Simulation summary

1. GdOs2Si2 (space group No. 139): PBEsol+U+SOC DOS near EF (about ±0.4 eV) 0.570 states/eV per atom, largest local magnetic moment (spin contribution) 6.868 Bohr magnetons, maximum magnitude of the site-projected orbital moment 0.004 Bohr magnetons
2. Zr4Pt8S12AsSe11 (space group P3m1): GFN1-xTB (tight binding) DOS near EF (about ±0.4 eV) 0.278 states/eV per atom
3. AgCu2Ni3Sn2 (space group No. 115), zinc substitutional on silver (ZnAg), 1 in 4: PBEsol DOS near EF (about ±0.4 eV) 0.503 states/eV per atom
4. CGaZr2 (space group No. 160): vdW-DF2 DOS near EF (about ±0.4 eV) 0.462 states/eV per atom
5. Cu2Te3Zr (space group No. 12), phosphorus substitutional on tellurium (PTe) (next to 2 Cu and 2 Zr), 1 in 12: HSE06 DOS near EF (about ±0.4 eV) 0.217 states/eV per atom
6. In3Pd2 (space group No. 164), antimony substitutional on indium (SbIn) (11-fold site), 1 in 18: HSE06 (remark: doubtful) DOS near EF (about ±0.4 eV) 0.250 states/eV per atom
7. Y2Pt2Pd4B (space group I4/mmm), neutral B vacancy, 36-atom cell: r2SCAN+rVV10 DOS near EF (about ±0.4 eV) 0.224 states/eV per atom
8. Y5ZrSb6 (space group C2/m): LDA DOS near EF (about ±0.4 eV) 0.299 states/eV per atom
9. AgAu3 (space group No. 139): HSE06 DOS near EF (about ±0.4 eV) 0.229 states/eV per atom
10. Hf6NiSe2 (space group No. 157): r²SCAN DOS near EF (about ±0.4 eV) 0.547 states/eV per atom
11. AuBaGe (space group No. 198), platinum substitutional on gold (PtAu), 25% Pt: r2SCAN+SOC DOS near EF (about ±0.4 eV) 0.446 states/eV per atom
12. RuNi (space group P3m1): r²SCAN DOS near EF (about ±0.4 eV) 1.286 states/eV per atom
13. Mo3Nb2Ti (space group No. 123), hafnium substitutional on niobium (HfNb), 1 in 8: HSE06 DOS near EF (about ±0.4 eV) 0.966 states/eV per atom
14. YZnRhGe2 (space group I-4m2), neutral Zn vacancy, 25-atom cell: PBEsol DOS near EF (about ±0.4 eV) 0.528 states/eV per atom
15. MgAu6In (space group P-6m2), neutral Au vacancy (site 1 of 2), 24-atom cell: PBEsol DOS near EF (about ±0.4 eV) 0.335 states/eV per atom
16. Er3GaO (space group Pm-3m): r2SCAN-L (remark: doubtful: the average over energy may be far from the value at the Fermi level itself, and can even change the other way) DOS near EF (about ±0.4 eV) 1.148 states/eV per atom
17. Ir2Pt19Rh15 (space group No. 8), middle pair: HSE06 DOS near EF (about ±0.4 eV) 1.123 states/eV per atom
18. rhombohedral Sb (space group R-3m), Y substituting for Sb, 6.25% Y: rSCAN DOS near EF (about ±0.4 eV) 0.152 states/eV per atom
19. InMg14Sn (space group No. 123): HSE06 DOS near EF (about ±0.4 eV) 0.358 states/eV per atom
20. B2Ga2InSb5 (space group No. 8): LDA DOS near EF (about ±0.4 eV) 0.145 states/eV per atom
21. Al2CoCu2PtTa2 (space group No. 115): SG4 DOS near EF (about ±0.4 eV) 0.380 states/eV per atom
22. Cu3InO6 (space group No. 65), cadmium substitutional on copper (CdCu) (4-fold site), 1 in 9: PBEsol DOS near EF (about ±0.4 eV) 0.598 states/eV per atom, total magnetization of the cell 0.000 Bohr magnetons, largest local magnetic moment (spin contribution) 0.000 Bohr magnetons
23. face-centered cubic rhodium, substitutional tin (SnRh), 1 in 27: LAK DOS near EF (about ±0.4 eV) 1.360 states/eV per atom
24. Fe3Ni4Pt (space group No. 47), neutral antisite nickel on the platinum sublattice (NiPt), 32-atom cell: r²SCAN DOS near EF (about ±0.4 eV) 0.712 states/eV per atom, spin polarisation in the vicinity of the Fermi level -58.93 %, total magnetization of the cell 48.88 Bohr magnetons, largest local magnetic moment (spin contribution) 3.207 Bohr magnetons
25. Ga3Mg3PdPt2 (space group No. 157), neutral antisite gallium on the platinum sublattice (GaPt), 27-atom cell: HSE06 DOS near EF (about ±0.4 eV) 0.291 states/eV per atom
26. N2PbTi4Zn (space group No. 187), oxygen substitutional on nitrogen (ON), 25% O: rVV10 DOS near EF (about ±0.4 eV) 0.667 states/eV per atom
27. YRh2GaSi (space group P4/nmm), Hf substituting for Y, 1 in 8: optB86b-vdW DOS near EF (about ±0.4 eV) 0.472 states/eV per atom
28. O2SbY2 (space group No. 69): optB88-vdW DOS near EF (about ±0.4 eV) 0.155 states/eV per atom
29. Ca2MgP3Pt7 (space group No. 119): MS-B86bl DOS near EF (about ±0.4 eV) 0.318 states/eV per atom
30. InNb3 (space group No. 123): PBEsol DOS near EF (about ±0.4 eV) 0.654 states/eV per atom
31. CuGe2IrLa (space group No. 119), cobalt substitutional on iridium (CoIr), 1 in 5: HSE03 DOS near EF (about ±0.4 eV) 0.457 states/eV per atom, spin polarisation in the vicinity of the Fermi level -0.13 %, total magnetization of the cell 2.011 Bohr magnetons, largest local magnetic moment (spin contribution) 1.977 Bohr magnetons
32. ordered Sn0.25Ge0.75 (space group No. 166), neutral antisite tin on the germanium sublattice (SnGe) (site 3 of 3), 32-atom cell: PBEsol DOS near EF (about ±0.4 eV) 0.097 states/eV per atom